Simulation summary

crystal  space group  case  lab value  functional  remark  result
Sn₅Si₃  P-43m, no. 215  -  -  DFT-PBE  without LO-TO splitting  highest optical phonon frequency at Γ 316 cm⁻¹
4H-SiC  -  +2% strain applied along the [0001] axis  unstrained SiC (4H, P63mc): electron mass 0.4 m_e (per valley with 3 valleys, used for Richardson constant on (0001))  DFT-PBEsol  -  electron effective mass 0.34 m_e
CrAgTe₂  R3m, no. 160  +1% (0001) biaxial strain  -  SevenNet-l3i5 (machine-learned potential)  -  lowest q = 0 optical phonon frequency ν_opt (minus sign if imaginary) 55.65 cm⁻¹
BiSbSeTe₂  Cm, no. 8  -2.4% strain applied along the [100] axis  -  r²SCAN+D3(BJ)  -  lattice parameter a 20.17 Å; b 4.271 Å; lattice parameter c 7.410 Å; calculated density 6.977 g/cc; average nearest-neighbor distance 2.927 Å; shortest Se nearest-neighbour distance 2.719 Å